Calculated properties

Formula; Case; Theory; Remark; Result
dried non-crystalline SiO2 featuring exposed, strained Si sites and free OH groups at an areal density of 1.4 nm⁻²; "reaction [C4H9S]* + Hf(NMe2)4 → NMe2* + [C4H9S]Hf(NMe2)3 (Hf(NMe2)4 = tetrakis(dimethylamido)hafnium) at a full inhibitor layer of butanethiol (bound by BuSH → C4H9S* + H*; 0.7 per nm²), surface cell area 1.45 nm², p = 10 Pa"; transition-state theory on HSE06-D3(BJ)//r2SCAN+rVV10; "not checked against measurements; an unconfirmed saddle; one patch of a glass that a learned potential made; the slab has a lower form; with estimated vibrations"; log10(k/s⁻¹) from the adsorbed state at 250 °C -3.4
amorphous Al2O3 surface with an OH density of 7.2 nm⁻²; reaction butanal → C4H7O* + H* (as an enolate), surface cell area 1.11 nm², p = 10 Pa; transition-state theory on rev-vdW-DF2//r2SCAN+rVV10; "this method missed its lab check on sticking probabilities; includes a surface proton's move; one patch of a glass that a learned potential made; the slab has a lower form; with estimated vibrations"; log10(k/s⁻¹) from the adsorbed state at 250 °C 3.2
bare Ru(0001); "reaction [C4H7O]* + Ru(dmbd)(CO)3 → [C4H7O]Ru(dmbd)(CO)2* + CO (Ru(dmbd)(CO)3 = tricarbonyl(2,3-dimethylbutadiene)ruthenium) at a full inhibitor layer of butanal (bound by butanal → C4H7O* + ½ H2; 3.8 per nm²), less one molecule per cell,, 1.57 nm² cell, gas at 10 Pa"; transition-state theory on optB88-vdW//r2SCAN+rVV10; "not checked against measurements; a spectator ligand has slipped on or left its metal; with estimated vibrations"; log10(k/s⁻¹) from the adsorbed state at 250 °C 5.2
bare C54-TiSi2(001); "reaction Hf(NMe2)4 → Hf(NMe2)3* + NMe2* (Hf(NMe2)4 = tetrakis(dimethylamido)hafnium) at a full inhibitor layer of aniline (bound by aniline → C6H6N* + H*; 4.5 per nm²), 1.57 nm² cell, gas at 10 Pa"; transition-state theory on rev-vdW-DF2//r2SCAN+rVV10; "not checked against measurements; from a constrained structure, not a true saddle; other bonds change too; the slab has a lower form; with estimated vibrations"; log10(k/s⁻¹) from the adsorbed state at 250 °C -39.3
clean W(110) surface; "reaction Ru(EtCp)2 → Ru(EtCp)* + EtCp* (Ru(EtCp)2 = bis(ethylcyclopentadienyl)ruthenium) at a full inhibitor layer of acetic acid (bound by AcOH → C2H3O2* + ½ H2; 7.4 per nm²), less one molecule per cell,, surface cell area 1.48 nm², p = 10 Pa"; transition-state theory on rev-vdW-DF2//r2SCAN+rVV10; "not checked against measurements; from a constrained structure, not a true saddle; the inhibitors move aside, over an unknown barrier; with estimated vibrations"; log10(k/s⁻¹) from the adsorbed state at 250 °C -78.3
amorphous Ta2O5 surface with an OH density of 4.7 nm⁻²; "reaction MoCl5 → MoCl4* + Cl* at a full inhibitor layer of aniline (bound by aniline + OH* → C6H6N* + H2O; 3.9 per nm²), less one molecule per cell,, surface cell area 1.27 nm², p = 10 Pa"; transition-state theory on HSE06-D3(BJ)//r2SCAN+rVV10; "not checked against measurements; an unconfirmed saddle; one patch of a glass that a learned potential made; the adsorbed precursor is ionized, so this holds only at about one per cell; the slab has a lower form; with estimated vibrations"; log10(k/s⁻¹) from the adsorbed state at 400 °C 7.8
clean TiN(100); "reaction BuCN → C5H8N* + H* (by C-H scission, with the H going to the surface's N; BuCN = pentanenitrile), surface cell area 1.16 nm², p = 10 Pa"; transition-state theory on rev-vdW-DF2//r2SCAN+rVV10; "this method missed its lab check on sticking probabilities; with estimated vibrations"; log10(k/s⁻¹) from the adsorbed state at 250 °C 2.7
amorphous Si3N4 with 4.3 NH2 and 4.3 NH per 100 Å² of surface; "reaction RuO4 → RuO4* (in which the surface's Si-N bond parts) at a full inhibitor layer of octylphosphonic acid (bound by OctPO3H2 + NH2* → PC8H18O3* + NH3; 4.3 per nm²), less one molecule per cell,, surface cell area 1.16 nm², p = 10 Pa"; transition-state theory on optB88-vdW//r2SCAN+rVV10; "not checked against measurements; a structure isn't fully relaxed; from a constrained structure, not a true saddle; its edge-sharing tetrahedra may be unusually reactive; its electronic state is in doubt; one patch of a glass that a learned potential made; other bonds change too; the reference layer relaxed to a lower form; the slab has a lower form; with estimated vibrations"; log10(k/s⁻¹) from the adsorbed state at 250 °C -42.1
hydroxylated m-ZrO2(-111) slab carrying 4.5 bridging OH per nm²; reaction O-H* + Ru(chd)(CO)3 → O-Ru(CO)3(chd·H)* (Ru(chd)(CO)3 = tricarbonyl(1,3-cyclohexadiene)ruthenium), surface cell area 1.33 nm², p = 10 Pa; transition-state theory on HSE06-D3(BJ)//r2SCAN+rVV10; "r2SCAN+rVV10 missed its lab check on sticking probabilities; a lower path may exist; with estimated vibrations"; log10(k/s⁻¹) from the adsorbed state at 250 °C -9.4
amorphous HfO2 surface with an OH density of 6.7 nm⁻²; "reaction O-[C6H11]* + Ru(EtCp)2 → O-Ru(EtCp)* + [C6H11]EtCp (Ru(EtCp)2 = bis(ethylcyclopentadienyl)ruthenium) at a full inhibitor layer of 3-hexyne (bound by hexyne + H* → C6H11*; 2.5 per nm²), less one molecule per cell,, surface cell area 1.19 nm², p = 10 Pa"; transition-state theory on HSE06-D3(BJ)//r2SCAN+rVV10; "not checked against measurements; crowded by its periodic images; one patch of a glass that a learned potential made; with estimated vibrations"; log10(k/s⁻¹) from the adsorbed state at 250 °C -24.0
clean Mo(110) surface; "reaction Ru(EtCp)2 → Ru(EtCp)* + EtCp* (Ru(EtCp)2 = bis(ethylcyclopentadienyl)ruthenium) at a full inhibitor layer of butanethiol (bound by BuSH → C4H9S* + ½ H2; 5.9 per nm²), surface cell area 1.54 nm², p = 10 Pa"; transition-state theory on rev-vdW-DF2//r2SCAN+rVV10; "not checked against measurements; from a constrained structure, not a true saddle; the inhibitors move aside, over an unknown barrier; with estimated vibrations"; log10(k/s⁻¹) from the adsorbed state at 250 °C -65.7
Cl-passivated Si(100)-2×1 with each dimer atom bonded to one Cl; reaction PH3 → PH2* + H* (opening one of the surface's Si-Si bonds), surface cell area 1.18 nm², p = 10 Pa; transition-state theory on ωB97M-V//r2SCAN+rVV10; "r2SCAN+rVV10 missed its lab check on sticking probabilities; with estimated vibrations"; log10(k/s⁻¹) from the adsorbed state at 250 °C -9.3
clean Pt(111) surface; "reaction Ru(tmm)(CO)3 → C7H5O3Ru* + H* (by C-H scission; Ru(tmm)(CO)3 = tricarbonyl(trimethylenemethane)ruthenium) at a full inhibitor layer of aniline (bound by aniline → aniline*; 1.8 per nm²), surface cell area 1.67 nm², p = 10 Pa"; transition-state theory on rev-vdW-DF2//r2SCAN+rVV10; "not checked against measurements; from a constrained structure, not a true saddle; the inhibitors move aside, over an unknown barrier; the top may be a constrained point on the way into the layer; with estimated vibrations"; log10(k/s⁻¹) from the adsorbed state at 250 °C 4.4
clean Cu(111) surface; reaction AlHMe2 → AlHMe* + Me* (AlHMe2 = hydridodimethylaluminium), surface cell area 0.88 nm², p = 10 Pa; transition-state theory on optB88-vdW//r2SCAN+rVV10; "r2SCAN+rVV10 missed its lab check on sticking probabilities; with estimated vibrations"; log10(k/s⁻¹) from the adsorbed state at 250 °C 7.2
amorphous TiO2 surface with an OH density of 4.1 nm⁻²; reaction MoO2Cl2 → MoO2Cl* + Cl*, surface cell area 1.46 nm², p = 10 Pa; transition-state theory on ωB97M-V//r2SCAN+rVV10; "r2SCAN+rVV10 missed its lab check on sticking probabilities; one patch of a glass that a learned potential made; with estimated vibrations"; log10(k/s⁻¹) from the adsorbed state at 250 °C 10.5